First-principles data

AuAl2 intermetallic (Fm-3m), aluminum-on-gold-site plus gold monovacancy pair by DFT (r2SCAN) (remark: this method missed its lab check on diffusion in compounds) -> migration energy ΔEm 1.49 eV, activation energy for diffusion (formation + migration), stoichiometric crystal at 300 °C 5.07 eV